With PBEsol (partly with r2SCAN force constants) + T-matrix and Boltzmann transport, we obtain for Ge at the C position in 3C-CSi (charge q = 0, n_def = 1×10²⁰ cm⁻³) (remark: the same calculation in r2SCAN missed its lab check; may not be converged in the phonon mesh) a κph at 300 K for a 20 nm phonon-boundary scattering length of 28.5 W m⁻¹ K⁻¹, a κph at 300 K for a 100 nm phonon-boundary scattering length of 60.6 W m⁻¹ K⁻¹ and a κph at 300 K for a 1000 nm phonon-boundary scattering length of 99.1 W m⁻¹ K⁻¹.